N_O-H complex near the a-HfO2/a-In2O3 interface, at a depth of 5.5 Å in amorphous In2O3 from interface 1 | HSE06 (remark: one site in one model; one charge is only metastable; the glass itself may hold the carrier; the passivant doesn't stay bonded at the defect; includes a wider rearrangement of the stack; an unsure charge correction; this method missed its lab check) | ε(+4/+2) − E_VBM, a-In2O3 2.74 eV